Computed values

At the PBE+D3(BJ) level, SnVS4 in No. 164 (under uniaxial strain of -0.5% in the [1-100] direction) shows a strain averaged over the two transverse directions of 0.151 %.
According to rVV10, NbWS2Te2 in No. 156 (under uniaxial strain of -1% in the [11-20] direction) has a strain averaged over the two transverse directions of 0.203 %.
According to PBEsol, t-hafnium dioxide (under uniaxial strain of +3% in the [001] direction) has a strain averaged over the two transverse directions of -0.304 %.
At the PBEsol level, In3Ga2AlN6 in P3m1 (+3% uniaxial strain along [11-20]) shows a strain averaged over the two transverse directions of -0.850 %.
According to PBEsol, Al2RuCo in No. 123 (under uniaxial strain of -3% in the [001] direction) has a strain averaged over the two transverse directions of 0.950 %.
At the LDA level, Al3CuEr2 in No. 166 (under uniaxial strain of -0.8% in the [0001] direction) shows a strain averaged over the two transverse directions of 0.194 %.
At the PBE+D3(BJ) level, Ga3InSe4 in No. 156 (under uniaxial strain of -0.75% in the [11-20] direction) shows a strain averaged over the two transverse directions of 0.187 %.
According to rev-vdW-DF2, Mo4SSeTe6 in No. 156 (under uniaxial strain of +0.75% in the [11-20] direction) has a strain averaged over the two transverse directions of -0.178 %.
According to PBEsol, CuCrSeTe in No. 156 (under uniaxial strain of +0.8% in the [0001] direction) (remark: doubtful) has a strain averaged over the two transverse directions of -0.311 %.
At the LDA level, TiSi3C4 in No. 156 (under uniaxial strain of -4.5% in the [11-20] direction) shows a strain averaged over the two transverse directions of 0.887 %.
At the PBE level, PdCo3GeSi3 in No. 146 (under uniaxial strain of -1.2% in the [0001] direction) shows a strain averaged over the two transverse directions of 0.396 %.
According to PBEsol, Li2F in P-3m1 (+0.8% uniaxial strain along [11-20]) has a strain averaged over the two transverse directions of -0.129 %.
At the r2SCAN level, Sc2InGaO6 in R3 (+1.5% uniaxial strain along [1-100]) shows a strain averaged over the two transverse directions of -0.508 %.
According to PBEsol, Mo7WN8 in No. 187 (under uniaxial strain of +0.5% in the [0001] direction) has a strain averaged over the two transverse directions of -0.118 %.
According to LDA, AlZn2Li2Sb in No. 160 (under uniaxial strain of -1% in the [0001] direction) has a strain averaged over the two transverse directions of 0.338 %.
At the PBE level, Zn4Cd3MgO8 in No. 156 (under uniaxial strain of +0.5% in the [0001] direction) shows a strain averaged over the two transverse directions of -0.183 %.
According to PBEsol, AlB2-type ScB2 in P6/mmm (-1.5% uniaxial strain along [1-100]) has a strain averaged over the two transverse directions of 0.194 %.
At the PBE level, CdPbSSe in No. 186 (under uniaxial strain of -1.5% in the [0001] direction) shows a strain averaged over the two transverse directions of 0.332 %.
At the PBEsol level, scheelite-type zirconium orthogermanate (under uniaxial strain of +2.25% in the [001] direction) shows a strain averaged over the two transverse directions of -0.504 %.
According to r2SCAN, Ti2ZrHfO8 in No. 89 (under uniaxial strain of -3% in the [110] direction) has a strain averaged over the two transverse directions of 1.098 %.
According to PBEsol, Pb2SSe in No. 123 (under uniaxial strain of -2% in the [001] direction) has a strain averaged over the two transverse directions of 0.188 %.
At the PBE level, scandium orthoaluminate in No. 161 (under uniaxial strain of +2.4% in the [11-20] direction) shows a strain averaged over the two transverse directions of -0.699 %.
According to LDA, dichromium trisulfide in No. 148 (under uniaxial strain of +0.8% in the [0001] direction) has a strain averaged over the two transverse directions of -0.220 %.
At the PBEsol level, GdNi5 in P6/mmm (-1.5% uniaxial strain along [11-20]) shows a strain averaged over the two transverse directions of 0.458 %.